Formula & Symmetry & System & Functional & Result \\
\hline
IrRuY & Imma & (001)-plane biaxial strain: +3%, cell clamped out of plane & PBEsol+DMFT & largest persistent d-electron local moment in the paramagnet 0.239 μB; instantaneous d-shell moment (maximum over sites) 1.594 μB; mass enhancement factor 1.170 \\
FrScTe2 & P63/mmc & - & DFT-HSE06 & calculated band gap 1.6 eV \\
LiAgAl2TeSe3 & Cm & - & BEEF-vdW & max. Γ phonon freq. (computed cell) 379.5 1/cm; ΔE$_{mix}$ vs. I$\bar{4}$2m LiAgAl$_2$Se$_4$ and I$\bar{4}$2m LiAgAl$_2$Te$_4$ 9.083 meV per atom \\
Cu2HgSiSe2S2 & Fmm2 & - & DFT-r2SCAN & Se–neighbour distance averaged over the 4 closest atoms 2.447 Å \\